Calculated properties

Task: estimate the r2SCAN shifted to the HSE06 gap result for CuSb3(PO4)6 (space group R3).
Answer: n(0) 1.73, electronic dielectric constant 3.00, RI at 589 nm 1.80, Δn (long-wavelength limit) 0.011, Δn at 589 nm 0.012 and Abbe number 9.5

Q: What does r2SCAN+rVV10 shifted to the HSE06 gap give for monoclinic Zn2KCsCl6 (space group C2/c, no. 15)?
A: The n(0) is 1.62, the electronic dielectric constant is 2.63, the RI at 589 nm is 1.64, the Δn (long-wavelength limit) is 0.017, the Δn at 589 nm is 0.017 and the Abbe number is 46.

Q: What does r2SCAN shifted to the HSE06 gap give for monoclinic K2H2P2O6·2H2O (space group P2_1/c, no. 14)?
A: The n(0) is 1.54, the electronic dielectric constant is 2.38, the RI at 589 nm is 1.55, the Δn (long-wavelength limit) is 0.033, the Δn at 589 nm is 0.035 and the Abbe number is 65.
As measured, K2H2P2O6(H2O)2 (monoclinic) has a refractive index of 1.5314 (single crystal, at 589 nm, middle principal value).

Q: What does r2SCAN shifted to the HSE06 gap give for orthorhombic Ta2CaLi2O7 (space group Cmcm, no. 63)?
A: The n(0) is 2.00, the electronic dielectric constant is 3.99, the RI at 589 nm is 2.04, the Δn (long-wavelength limit) is 0.040, the Δn at 589 nm is 0.038 and the Abbe number is 32.

Q: What does r2SCAN+rVV10 shifted to the HSE06 gap give for monoclinic La2SrBr8 (space group C2/m, no. 12)?
A: The n(0) is 1.93, the electronic dielectric constant is 3.73, the RI at 589 nm is 1.98, the Δn (long-wavelength limit) is 0.086, the Δn at 589 nm is 0.095 and the Abbe number is 27.

Task: estimate the r2SCAN+U shifted to the HSE06 gap result for monoclinic MnMgY2O6 (space group C2/m, no. 12).
Answer: n(0) 2.13, electronic dielectric constant 4.53, RI at 589 nm 2.19, Δn (long-wavelength limit) 0.037, Δn at 589 nm 0.038 and Abbe number 25

Q: What does r2SCAN+rVV10 shifted to the HSE06 gap give for monoclinic TaSn2Tl3S6 (space group C2/m, no. 12)?
A: The n(0) is 3.84, the electronic dielectric constant is 14.8, the RI at 589 nm is 3.01, the Δn (long-wavelength limit) is 0.751, the Δn at 589 nm is 1.540 and the E_onset (direct absorption, α = 1/μm) is 1.05 eV.

Task: estimate the r2SCAN+rVV10 shifted to the HSE06 gap result for CsCl-type SrTe.
Answer: n(0) 2.66, electronic dielectric constant 7.06, RI at 589 nm 3.09, E_onset (direct absorption, α = 1/μm) 2.19 eV, computed onset energy in excess of the band gap E_g 1.13 eV and E_onset (direct absorption, α = 10/μm) 2.43 eV
Experiment gives SrTe (Fm-3m) a refractive index of 2.367 (at 656 nm).